Simulation summary

| Compound | Space group | Case | Method | Result |
|---|---|---|---|---|
| MgSc$_2$Te$_4$ | Fd$\bar{3}$m | (1 1 1) surface | r²SCAN+rVV10 | surface energy 0.64 J/m² |
| BaPt$_2$In$_3$ | C2/m | neutral indium vacancy (V$_{In}$) | r2SCAN | change of the net moment by a vacancy 0.00 μB |
| Sc$_3$AsTe$_3$ | P2$_1$/m | (1 0 0) surface | r2SCAN | work function 5.22 eV |
| Ga4GeSb2Se | I-42m | - | the study of doping limits (r²SCAN+rVV10, against HSE06's band edges) | n-type doping limit below the conduction-band bottom 0.40 eV; p-type doping limit above the valence-band top 0.08 eV |
| Sm$_2$GeO$_2$(BO$_3$)$_2$ | C2/c | (1 0 0) surface | r2SCAN | surface energy 0.62 J/m² |
| LuYO$_2$(O$_2$) | Cm | - | r2SCAN | energy of formation -3.20 eV per atom |
| KCu2TaSe4 | Ama2 | - | HSE06 | theoretical least direct gap 2.51 eV; theoretical band gap with spin-orbit coupling 2.48 eV |
| RbGdHgSe3 | Cmcm | - | r2SCAN | shear modulus 15 GPa; Young's modulus 36 GPa |